{"formula": "cubic NaRb2BF6", "sg": "Fm-3m, #225", "xc": "r²SCAN0", "computed band gap [eV]": 10.49}
{"formula": "monoclinic Ru9B7P", "sg": "Pm, #6", "xc": "DFT-r2SCAN", "magnetic moment [μB per atom]": 0.00}
{"formula": "tetragonal Ni2Zr2Mg", "sg": "P4/mbm, #127", "case": "compare: mixture", "xc": "DFT-PBE", "volume in PBE [Å³ per atom]": 17.35, "formation energy in PBE [eV per atom]": -0.394}
{"formula": "cubic Ni3GdB", "sg": "Pm-3m, #221", "xc": "DFT-r2SCAN", "formation energy [eV per atom]": -0.31}
{"formula": "tetragonal Tl2LiNaTe4", "sg": "I-42m, #121", "xc": "HSEsol", "computed band gap [eV]": 0.20}
{"formula": "tetragonal La3As2O7Br", "sg": "P4_2/mnm, #136", "xc": "DFT-r2SCAN", "density [g/cm³]": 5.25, "energy above competing phases [meV/atom]": -17, "cohesive energy [eV/atom]": 5.81}
{"formula": "rhombohedral RuLiO3", "sg": "R3c, #161", "xc": "r²SCAN+rVV10", "largest altermagnetic splitting [eV]": 0.28, "mean altermagnetic splitting [eV]": 0.059, "lead of the best altermagnetic order over the best other [meV per magnetic atom]": 63.4}
{"formula": "cubic perovskite ZnCsF3", "xc": "DFT-r2SCAN", "volume [Å³ per atom]": 15.0}
{"formula": "NbVBr2Cl2", "sg": "P-1", "xc": "r²SCAN+U+rVV10", "volume [Å³ per atom]": 23.7}
{"formula": "tetragonal BiMnCs", "sg": "P4/nmm, #129", "xc": "r²SCAN+rVV10", "formation energy [eV per atom]": -0.40}
{"formula": "BaFe2Si2O8", "sg": "P31m", "xc": "r²SCAN+U", "computed least direct gap [eV]": 3.65}
{"formula": "orthorhombic MnNiCsF6", "sg": "Imma, #74", "xc": "r²SCAN+U", "density [g/cm³]": 4.31}
{"formula": "monoclinic Na2K4TeO6", "sg": "P2_1/c, #14", "xc": "DD-r²SCANH with spin-orbit coupling", "computed band gap [eV]": 6.13}
{"formula": "Heusler AlTiFe2", "case": "double counting: fixed, kelvin: 600", "xc": "PBEsol+DMFT at 600 K with a fixed double counting, paramagnetic", "paramagnet's gap by DMFT [eV]": 0.0, "mass enhancement by DMFT": 1.5, "electronic heat capacity coefficient γ by DMFT, per formula unit [mJ/(mol K²)]": 20.5, "paramagnet's largest lasting local moment along one axis by DMFT [μB]": 0.4, "largest instantaneous local moment along one axis by DMFT [μB]": 1.73}
{"formula": "hexagonal CuTbSi", "sg": "P6_3/mmc, #194", "xc": "DFT-PBEsol", "remark": "4f levels left out", "computed band gap [eV]": 0.00}
{"formula": "NaPuBi2", "sg": "P4/mmm", "xc": "DFT-HSE06", "density [g/cm³]": 9.65}